First-principles data

We ran r2SCAN+rVV10 on one N2 molecule in amorphous MgAl2O4 (at one cell's lowest site, centred 2.28 Å from the nearest atom of the undisturbed glass, closest contact N to Mg 2.10 Å, at rest) (remark: a learned potential made the glass; bonds of the glass change) and found that its rigid-host harmonic ω_max of the guest is 2490 cm-1, its ω_harm of the guest (2nd highest mode, fixed host) is 320 cm-1, its 3rd highest guest harmonic frequency in the frozen-host approximation is 260 cm-1, its 4th highest harmonic frequency of the guest (host atoms fixed) is 240 cm-1, its 5th highest harmonic frequency of the guest (host atoms fixed) is 140 cm-1 and its 6th highest harmonic frequency of the guest (host atoms fixed) is 130 cm-1.
When the 84 O atoms in amorphous In-Zn-O with In:Zn = 1:2 (defect-free, quenched sample 4) is calculated with r2SCAN with semicore states (remark: such values missed their lab check; a learned potential made the glass), the all-site mean magnitude of C_Q (e²qQ/h) for ¹⁷O is 2.63 MHz, the mean absolute ¹⁷O quadrupolar coupling constant C_Q over the 12 sites coordinated by 3 metal atoms is 3.89 MHz, the mean absolute ¹⁷O quadrupolar coupling constant C_Q over the 68 sites coordinated by 4 metal atoms is 2.40 MHz and the mean absolute ¹⁷O quadrupolar coupling constant C_Q over the 4 sites coordinated by 5 metal atoms is 2.63 MHz.
We ran PBEsol ΔSCF on HSE06 geometries on a Si atom (bonded to 1 O at 1.68 Å, 1 Ge at 2.41 Å and 2 Si at 2.41 to 2.58 Å; 1.4 Å from the defect's centre; 0.4 Å into the Si0.5Ge0.5 from the interface) at an O vacancy (charge 0; 0.7 Å into the amorphous SiO2 from the interface) in a stack of SiO2 on Si0.5Ge0.5(001) pseudomorphic to Si (remark: atoms' shifts narrowly missed their lab check; one small model of the interface; the alloy is an ordered stand-in; the frozen core made Si's shifts 12% too large in test molecules) and found that its Si 2p CLS vs. the mean BE in the defect-free Si0.5Ge0.5 interior is 1.42 eV, its initial-state (IS) core-level shift ΔEIS of Si 2p, with the mean binding energy inside the defect-free Si0.5Ge0.5 taken as zero is 1.11 eV and its core-hole relaxation part of the Si 2p chemical shift with respect to the mean line inside the defect-free Si0.5Ge0.5 is 0.31 eV.
When Ge on Si's site next to S on Si's site in diamond cubic Si in Fd-3m (net spin 1 μB at charge +1 and 0 μB at charge 0) is calculated with HSE06 (remark: such values missed their lab check), the Franck–Condon relaxation energy in charge state +1 after a vertical transition from charge state 0 is 0.04 eV, the Huang–Rhys S of the final charge state +1 after a vertical transition at the geometry of charge state 0 is 1.8, the effective vibrational energy ħΩ of the charge +1 state along the +1/0 configuration coordinate is 21 meV, the Franck–Condon relaxation energy in charge state 0 after a vertical transition from charge state +1 is 0.03 eV, the Huang–Rhys S of the final charge state 0 after a vertical transition at the geometry of charge state +1 is 1.9 and the effective vibrational energy ħΩ of the charge 0 state along the +1/0 configuration coordinate is 18 meV.
We ran HSE06 on an added O atom (bonded to 2 Si at 1.61 to 1.65 Å with an angle of 138°; 0.7 Å into the Si from the interface) at interstitial O (charge 0; 0.7 Å into the Si from the interface) in a stack of SiO2 on Si(110) (remark: one small model of the interface) and found that its oxygen partial atomic charge (IAO scheme, ground state) is -0.91 e.
When an O atom (bonded to 2 In and 2 Zn; 2.63 Å from the defect) at an O vacancy holding two H (charge 0; as two H on metals; the missing O was bonded to 2 In and 1 Zn; nearest metals Zn at 2.0 Å, In at 2.1 Å, Zn at 2.9 Å, In at 3.1 Å and Zn at 3.4 Å) in amorphous 2:1:2 indium-gallium-zinc oxide is calculated with LAK on r2SCAN geometries (remark: such values missed their lab check; a learned potential made the glass; includes a lasting rearrangement of the glass), the nuclear quadrupole coupling constant C_Q of ¹⁷O is 1.41 MHz.
We ran r2SCAN+rVV10 on a 5-atom Nb cluster on bare ZrN(100) (lowest flat-lying form) and found that its minimum Nb-Nb interatomic distance in the cluster is 2.54 Å, its shortest bond length to surface N is 2.04 Å, its Q_Bader of the cluster is 0.15 e, its net spin magnetization of the cluster by Hirshfeld partitioning is 3.4 μ_B and its metal–support adhesion energy of the whole cluster, with the free cluster held in its adsorbed shape (positive if bound) is 16.11 eV.
We ran PBEsol (partly with r2SCAN force constants) + T-matrix and Boltzmann transport on Si on O's site in ZnInGaO4 in R3m (ordered model, (1 Zn + 3 In)-coordinated O site, charge +4, Si relaxed off the site, like an interstitial beside a vacancy, no free-carrier scattering, 1e20 defects/cm³, averaged over directions) (remark: the same calculation in r2SCAN missed its lab check on dopants that give free carriers; the real, disordered material conducts heat much less well; rough, as an atom is too loosely held to be harmonic) and found that its κ_lat at room temperature with the defects modeled as pure mass disorder is 22.7 W/(m·K).
We ran ωB97M-V//ωB97X-D3(BJ) on the gas-phase dissociative electron attachment e⁻ + InH(NMe3) → In(NMe3)⁻ (as loosely held pieces) + H (remark: not checked against measurements) and found that its 0 K thermochemical threshold energy is 2.65 eV.
We ran DD-PBE0 on HSE06 geometries on Si on Hf's site next to Si on Hf's site in HfZrO4 in Pc (polar orthorhombic phase, Hf and Zr in alternate (001) planes, charge +1, spin 1/2, about C1 symmetry, nucleus: Zr with 7 O at 2.04 to 2.33 Å, 2.33 Å from the atom with the most spin) (remark: a lower, rearranged state exists; the isotropic part is numerically unsure by about 3 MHz; the isotropic part lacks core polarization) and found that its ⁹¹Zr Fermi contact term A_iso is 6.62 MHz.
We ran rev-vdW-DF2//r2SCAN+rVV10 on the ligand transfer F* + AlCl(CH3)2 → CH3* + AlFCl(CH3), which hands CH3 to a top Mg atom (originally bonded to 5 F; already with 1 CH3 in place of as many F) on MgF2(110) (1.58 nm² cell) (remark: r2SCAN+rVV10 missed its lab check on barriers; no saddle was found; the ligand ends on another atom) and found that its energy barrier from the adsorbed state is 2.71 eV.
When diffusion of the pair of substitutional Zn and a vacancy on Al sites along the coincidence interface of Al3Sc(111) with O-terminated α-quartz SiO2(0001) (matched at 3:4 surface cells, rotated by 30°, SiO2 strained by 1.7% and 1.7%) is calculated with PBEsol (remark: the same calculation in r2SCAN missed its lab check; an idealized interface; a lower structure may exist), the diffusion barrier along [10-1] is 2.53 eV, the diffusion barrier along [-12-1] is 2.53 eV, the lowest activation energy for migration along the boundary minus that in the bulk is 1.51 eV and the migration barrier in the easiest direction minus the bulk's, plus the segregation energy is -0.42 eV.
We ran HISS on Si on C's site near the interface of nitrided SiO2 on the polar faces of 4H-SiC (3.8 Å into the 4H-SiC from interface 1, the Si face, (0001), of 4H-SiC against nitrided SiO2, at a site bonded to 4 Si, Fermi level at the VBM of 4H-SiC, against Si and graphite) (remark: one site in one model; not checked against measurements) and found that its E^f (q = +2) is 3.79 eV, its E^f (q = +1) is 3.53 eV and its E^f (q = 0) is 3.95 eV.
We ran r2SCAN on HSE06 geometries on substitutional Cr on the Si site in zinc-blende SiGe in F-43m (an ordered alloy, charge 0, spin 1, about Td symmetry, nucleus: Si with 4 Ge at 2.40 Å, 5.53 Å from the atom with the most spin, mean of 6 alike) (remark: may be spin-contaminated) and found that its Voronoi spin population of the atom is 0.000 electrons.
We ran r2SCAN on an O atom (bonded to 2 In and 2 Zn; 3.71 Å from the defect) at an O vacancy holding one H (charge -1; as H on metal; the missing O was bonded to 2 In, 1 Ga and 1 Zn; nearest metals Ga at 1.9 Å, Zn at 2.1 Å, In at 2.2 Å, In at 2.4 Å and In at 3.6 Å) in amorphous 3:2:1 indium-gallium-zinc oxide (remark: not checked against measurements; a learned potential made the glass; it may ionize in a larger cell; metals trap two of the electrons, and in HSE06 such forms are almost never as stable as charge +1; without the cell's charged background, about 0.2 eV higher per unit of positive charge; with the core hole its sign may differ) and found that its initial-state ΔBE(O 1s) vs. the O mean in the defect-free film is 0.03 eV and its O 1s binding energy shift in the initial-state approximation, relative to the same atom without the defect is -0.02 eV.
When a surface Ta atom (bonded to H and 10 Ta, and to Si of the adsorbate; level with the adsorbate-free surface's top heavy atom; one of 2 alike) beside the adsorbed product of the step SiH3* → SiH2* + H* (earlier: SiH4 dissociates at its bond to H) on adsorbate-free Ta (110) facet (coverage 0.81 per nm²) is calculated with r2SCAN ΔSCF on r2SCAN+rVV10 geometries (remark: its lab check passed, but had no case like this; the product may have lower forms), the binding energy of the Ta 4f7/2 photoemission line (zero at the Fermi level, calibrated using one measured line) is 21.81 eV, the Ta 4f7/2 relative binding energy (substrate line set to zero) is 0.24 eV, the initial-state contribution to the Ta 4f7/2 core-level shift relative to the substrate peak is 0.26 eV and the final-state contribution to the Ta 4f7/2 core-level shift relative to the substrate peak is -0.02 eV.
When the reaction Si-O + CH3OH → Si-OCH3 + H-O of one molecule with one Si-O bond in borophosphosilicate glass with three B and two P to 14 Si (modelled as Si28B6P4O75) (at one 1.63 Å bond picked for a low transition state, with the attacked Si bonded to 4 O, and the leaving O to 1 P and 1 Si at an angle of 151° to the bond) is calculated with PBE0-D3(BJ) on r2SCAN+rVV10 geometries (remark: the same calculation in r2SCAN+rVV10 missed its lab check on reaction energies; the glass is a bond-switching model), the reaction energy relative to the gas-phase molecule and the pristine glass (negative = exothermic) is -0.51 eV.
We ran rev-vdW-DF2//r2SCAN+rVV10 on the reaction Ge-H* + MgCp2 → Ge-Mg(C5H5)* + CpH (ligand exchange on a hydrogen-ended surface) on H-saturated Ge(100)-(2×1) dimer surface, one H per dimer atom (1.28 nm² cell) (remark: not checked against measurements) and found that its binding energy before reaction (negative if bound) is -0.42 eV, its energy of reaction between isolated reactants and isolated products is 0.22 eV, its reaction energy ΔE, separated reactants → adsorbed products (before desorption) is -0.17 eV and its desorption energy of the volatile product is 0.39 eV.
When the reaction ScCp3* → Sc(cyclo[CCHCHCHCH])Cp2* + H* on Al/Sc-terminated Al3Sc(111) precovered with 2.5 CH3CH(CH2)CH3 per nm² (2.03 nm² cell) is calculated with RPBE//rev-vdW-DF2 (remark: the reactant is unbound in this method, so this means little), the transition-state energy relative to the adsorbed reactant is 1.40 eV.
We ran r2SCAN molecular dynamics on the recoil ejection of HfF5 from the surface of rearranged form of amorphous HfO2 with F, then modified (O replaced by 2 F: 5.0 per nm²) (kick along the outward normal to the group HfF5 as a whole with ligands that it shared with its neighbours, which has 2 Hf-F and 4 F-Hf bonds to the surface and whose Hf lies 1.82 Å below the highest atom, 1.19 nm² cell at 0 K, one trajectory after a recoil of 7.741 eV, the departing fragment being the kicked atoms with any ligands that hung on them, less any that have broken away) (remark: may be off, as the trajectory didn't conserve energy well; a learned potential made the glass) and found that its magnetic moment within the departing fragment's atomic spheres at 401.03 fs is 0.00 μ_B, its magnetic moment within the departing fragment's atomic spheres at 458.03 fs is 0.00 μ_B and its magnetic moment within the departing fragment's atomic spheres at 542.03 fs is 0.00 μ_B.
When a Ga atom (with a share of the trapped electrons; neighbours O at 1.86, 1.94, 1.97 and 2.02 Å; nearest metal Ga at 2.60 Å; 1.61 Å from the defect) at an O vacancy (charge 0; the missing O was bonded to 3 Ga; nearest metals Ga at 1.4 Å, Ga at 1.6 Å, Ga at 2.0 Å, Ga at 2.8 Å and Zn at 3.1 Å) in amorphous Ga-Zn-O with Ga:Zn = 5:1 is calculated with r2SCAN ΔSCF (remark: not checked against measurements; a learned potential made the glass), the Ga 2p BE shift vs. mean Ga BE of the defect-free film is -0.53 eV.
We ran RPBE on rescaled r2SCAN geometries on the Ta-N pair (Ta on Mo's site and interstitial N) in molybdenum in Im-3m (108-site supercell) (remark: not checked against measurements) and found that its maximum binding energy among the configurations examined (attraction positive) is 0.233 eV.
When one Se atom on free-standing graphene with a divacancy whose 4 rim atoms are replaced by N (where it lands) is calculated with RPBE-D3(0) on r2SCAN+rVV10 geometries (remark: the spin state depends on the k-mesh), the net spin magnetisation is 0.79 μ_B.
When an O atom (bonded to 3 In and 1 Ga; 3.45 Å from the defect) at interstitial H (charge -1; as a hydroxyl; nearest metals In at 2.5 Å, In at 2.5 Å, In at 2.5 Å, Ga at 2.9 Å and Ga at 3.1 Å) in amorphous In-Ga-O with In:Ga = 1:2 is calculated with HSE06 on r2SCAN geometries (remark: such values missed their lab check; a learned potential made the glass; metals trap two of the electrons, and in HSE06 such forms are almost never as stable as charge +1; includes a lasting rearrangement of the glass; the sign means little, as η is near 1), the nuclear quadrupole coupling constant C_Q of ¹⁷O is -2.63 MHz.
We ran HSE06 (relaxed in HSE06) on O at an interstitial site in amorphous In-Ga-Zn oxide (In:Ga:Zn = 1:4:1 at. ratio) (remark: a learned potential made the glass; not checked against measurements, and a related check on crystals missed) and found that its std. dev. among sites of the 0/-2 transition energy level w.r.t. the VBM is 0.29 eV.
We ran B2GP-PLYP-D3(BJ)//ωB97X-D3(BJ) on the gas-phase dissociative ionization e⁻ + InCl2(iPr-amd) → InCl(iPr-amd) + Cl⁺ + 2 e⁻ (iPr-amd: N,N'-diisopropylacetamidinato) (remark: not checked against measurements) and found that its 0 K thermochemical threshold energy is 16.95 eV.
When the aqueous conversion of [Cu(C6H8N3O2)(H2O)4]⁺ (octahedral, doublet, ligand bound by 1 amine N and 1 ring N, protonated at ring N) to [Cu(C6H8N3O2)(H2O)3]⁺ (square pyramidal, doublet, ligand bound by 1 amine N and 1 ring N, protonated at ring N) (balanced by liquid water; ligand, in any protonation state: L-histidinate) is calculated with PBE0-D3(BJ)/SMD//B3LYP-D4 with no outer waters (remark: not checked against measurements), the standard ΔG at 25 °C is 2.2 kJ mol⁻¹.
We ran DD-RSH-CAM on Pt on Al's site in luzonite Ga3AlAs4 in P-43m (an ordered alloy) (remark: spin-orbit coupling matters here, and is left out; less sure for a partly filled d or f shell; a charge may not be stable) and found that its E(+/2+) - E_VBM is 0.00 eV and its E_CBM - E(+/2+) is 1.89 eV.
We ran r2SCAN on r2SCAN+rVV10 geometries on a free-standing (110) film of 6 cation layers cut from rutile (P42/mnm) TiO2 (2×1 cell, bare, doped with 1 Ca for Ti and 1 O vacancy per 38 Å² cell, dopants in the outermost cation layer) (remark: the same calculation in r2SCAN+rVV10 missed its lab check) and found that its segregation energy of calcium relative to the middle of the film, negative if favourable is -1.412 eV per Ca.
When the elementary step RuH(PF3)4* → Ru(PF3)4* + H* at the Al/Ru-terminated (110) surface of RuAl is calculated with rev-vdW-DF2 (remark: this method missed its lab check; the barrier may be too low, as DFT didn't follow the whole path), the transition-state energy relative to the adsorbed reactant is 0.23 eV.
When a C atom (in CH3; bonded to 3 H, and to In of the surface) of the adsorbed product of the step AlMe3 → AlMe2* + Me* on bare InAs(110) (coverage 0.64 per nm²) is calculated with r2SCAN ΔSCF on r2SCAN+rVV10 geometries (remark: its lab check passed, but had no case like this; the product may have lower forms), the binding energy Eb of the carbon 1s level with respect to the vacuum level of the surface without adsorbates (calibrated to one measured line) is 287.71 eV.
We ran DD-PBE0 on HSE06 geometries on Mg on Al's site next to Zn on Al's site in alpha-Al2O3 in R-3c (charge +1, spin 3/2, about C1 symmetry, nucleus: Mg with 6 O at 1.93 to 2.33 Å, part of the defect, 2.33 Å from the atom with the most spin) and found that its ²⁵Mg quadrupolar coupling constant CQ is 12.7 MHz and its Voronoi spin population of the atom is 0.005 electrons.